[r2SCAN] Ti2PtPdSi2 (space group Pmn21, orthorhombic), +1% biaxial strain in the (100) plane: lattice parameter a = 3.749 angstrom, unit cell dimension b = 6.407 angstrom, lattice parameter c = 7.440 angstrom, mass per unit volume = 8.426 g/cm^3, average nearest-neighbor distance ⟨d_NN⟩ = 2.489 angstrom, distance from silicon to the closest atom in its first coordination shell = 2.410 angstrom
[PBE] InS (space group I4/mcm, tetragonal), +0.75% uniaxial strain along [001]: lattice parameter a = 7.927 angstrom, lattice parameter c = 6.722 angstrom, mass per unit volume = 4.619 g/cm^3, average nearest-neighbor distance ⟨d_NN⟩ = 2.727 angstrom, distance from sulfur to the closest atom in its first coordination shell = 2.516 angstrom, longest center-to-vertex distance in the S coordination polyhedron = 2.516 angstrom [experiment: unstrained InS (Pnnm): density = 5.18 g/cm³]
[PBEsol] TaNbO5 (space group Pm, monoclinic), -1.2% biaxial strain in the (001) plane: lattice parameter a = 3.792 angstrom, unit cell dimension b = 3.806 angstrom, lattice parameter c = 6.829 angstrom, mass per unit volume = 6.203 g/cm^3, average nearest-neighbor distance ⟨d_NN⟩ = 1.903 angstrom, distance from tantalum to the closest atom in its first coordination shell = 1.910 angstrom
[PBE] TmMn9Ag2 (space group P63/mmc, hexagonal): lattice parameter a = 5.000 angstrom, lattice parameter c = 15.78 angstrom
[PBEsol] Cu3AsSe4 (space group I-42m, tetragonal): lattice parameter a = 5.540 angstrom, lattice parameter c = 10.98 angstrom, mass per unit volume = 5.732 g/cm^3, average nearest-neighbor distance ⟨d_NN⟩ = 2.376 angstrom, distance from selenium to the closest atom in its first coordination shell = 2.360 angstrom, longest center-to-vertex distance in the Se coordination polyhedron = 2.471 angstrom [experiment: a = 5.57, c = 10.957 Å (298 K), density = 5.61 g/cm³]
[rev-vdW-DF2] SnGe4STe4 (space group R3m, rhombohedral), +0.8% biaxial strain in the (0001) plane: lattice parameter a = 4.225 angstrom, lattice parameter c = 52.95 angstrom, mass per unit volume = 5.792 g/cm^3, average nearest-neighbor distance ⟨d_NN⟩ = 2.841 angstrom, distance from tellurium to the closest atom in its first coordination shell = 2.858 angstrom, longest center-to-vertex distance in the Te coordination polyhedron = 3.211 angstrom
[PBEsol] zinc-blende BeSe (space group F-43m): lattice parameter a = 5.135 angstrom, mass per unit volume = 4.317 g/cm^3, average nearest-neighbor distance ⟨d_NN⟩ = 2.223 angstrom [experiment: a = 5.139 Å (sphalerite, 298 K), density = 4.315 g/cm³ (sphalerite)]
[PBEsol] RuCoNiSi6 (space group P3m1, trigonal), +3% biaxial strain in the (0001) plane: lattice parameter a = 3.918 angstrom, lattice parameter c = 9.374 angstrom, mass per unit volume = 5.159 g/cm^3, average nearest-neighbor distance ⟨d_NN⟩ = 2.338 angstrom, distance from silicon to the closest atom in its first coordination shell = 2.257 angstrom, longest center-to-vertex distance in the Si coordination polyhedron = 2.863 angstrom